Computed values

Formula & Symmetry & Case & Functional & Remark & Work function Φ [eV] \\
\hline
GaMo$_{2}$C & - & film, in (10$\bar{1}$0) orientation,, roughly 8 Å in thickness, outermost Ga sites occupied by Sn & WC & - & 4.01 \\
monoclinic Ni$_{5}$RhTi$_{6}$(100) surface & C2/m, No. 12 & 19.1 Å thin film & r2SCAN meta-GGA & - & 4.05 \\
monoclinic Sn$_{3}$Au$_{3}$Ca(010) surface & P2$_{1}$/m, No. 11 & 4.7 Å thin film & r2SCAN meta-GGA & - & 3.20 \\
Pd$_{2}$Cr$_{3}$ & - & film, in (110) orientation,, roughly 8 Å in thickness, outermost Cr sites occupied by V & HSE06 hybrid DFT & - & 4.68 \\
tetragonal ordered Ta$_{2}$W$_{2.5}$Mo$_{0.5}$(110) surface & P4/mmm, No. 123 & 9.0 Å thin film & DFT (PBEsol) & - & 4.77 \\
tetragonal Ti$_{2}$HfScSb$_{2}$(100) surface & I4mm, No. 107 & 9.9 Å thin film & r2SCAN meta-GGA & - & 3.79 \\
monoclinic VZr$_{2}$N$_{2}$(100) surface & C2/m, No. 12 & 9.0 Å thin film & r2SCAN meta-GGA & - & 3.88 \\
tetragonal Sn$_{2}$InZr(110) surface & P4/mmm, No. 123 & 5.5 Å thin film & mBEEF & - & 4.41 \\
orthorhombic scandium monogermanide(001) surface & Pnma, No. 62 & 10.8 Å thin film & r2SCAN+SOC & - & 3.77 \\
Mg2BiN & R-3m & (11-20) surface, 4.9 Å film & HSE06 hybrid DFT & - & 4.00 \\
monoclinic Cu$_{4}$Ag(001) surface & C2/m, No. 12 & 12.4 Å thin film & MS1 & - & 4.21 \\
orthorhombic Sn$_{3}$Au$_{3}$Sr(010) surface & Pmmn, No. 59 & 11.2 Å thin film & r2SCAN+SOC & - & 4.05 \\
Zn$_{4}$Ca$_{5}$Ge & - & film, in (110) orientation,, around 10 Å in thickness, indices relative to the ordered structure's axes, outermost Ca exchanged for Li & HSE06 hybrid DFT & - & 3.21 \\
cubic AlAu$_{2}$Zr(110) surface & Fm$\bar{3}$m, No. 225 & 4.6 Å thin film & r2SCAN+SOC & - & 4.33 \\
cubic AuPtScMg(110) surface & F$\bar{4}$3m, No. 216 & 6.9 Å thin film & HSE06 hybrid DFT & - & 3.88 \\
Sr2PtSn6 & P-3m1 & (0001) surface, 12.0 Å film & v2-sregTM & - & 4.30 \\
orthorhombic AuPt(100) surface & Cmmm, No. 65 & 5.6 Å thin film & HSEsol & - & 5.22 \\
tetragonal RhRuCaC$_{2}$(100) surface & I$\bar{4}$m2, No. 119 & 3.7 Å thin film & DFT (PBEsol) & doubtful & 4.86 \\
rhombohedral Pd$_{4}$W(10$\bar{1}$1) surface & R$\bar{3}$m, No. 166 & 7.1 Å thin film & WC & - & 4.76 \\
GdFe2B2 & I4/mmm & (101) surface, 13.4 Å film & HSEsol & - & 4.69 \\
monoclinic Sn$_{2}$Ni$_{3}$Cu$_{2}$(010) surface & Cm, No. 8 & 3.9 Å thin film & DFT (PBEsol) & - & 4.53 \\
monoclinic GaInZn(001) surface & C2/m, No. 12 & 11.9 Å thin film & MVS & doubtful: the run may have ended in a false, metastable or unconverged electronic or spin state & 4.19 \\
orthorhombic InLa$_{2}$(001) surface & Pnma, No. 62 & 14.6 Å thin film & DFT (PBEsol) & - & 3.24 \\
orthorhombic WNb(110) surface & Amm2, No. 38 & 8.3 Å thin film & rev-vdW-DF2 & - & 4.10 \\